Computed values

baddeleyite-type hafnium(IV) oxide, defect pair of a vacancy on the oxygen sublattice and a niobium-on-hafnium substitution, charge 0, spin 1/2, on the O site with 4 Hf at a mean 2.20 Å, about C1 symmetry, nucleus: O with 1 Nb at 2.04 Å and 2 Hf at 2.05 to 2.11 Å, 2.04 Å from the atom with the most spin | PBEsol on HSE06 geometries (remark: the sign means little, as η is near 1) | e²qQ/h for ¹⁷O: 1.30 MHz
α-aluminum(III) oxide (R-3c, No. 167), defect pair of a gallium-on-aluminum substitution and a carbon-on-oxygen substitution, charge +3, spin 1/2, about C1 symmetry, nucleus: O with 1 C at 1.42 Å and 3 Al at 1.95 to 2.08 Å, 1.42 Å from the atom with the most spin | r2SCAN on HSE06 geometries | e²qQ/h for ¹⁷O: -7.85 MHz | Voronoi spin population of the atom: 0.071 electrons